* Sn2PtS3Se3 in P3m1, +2.4% uniaxial strain along [0001]: PET-OMat-S+D3(BJ) (machine-learned potential) volume 22.4 Å³/atom
* Na5H4Cl in Immm: r2SCAN volume 16.1 Å³/atom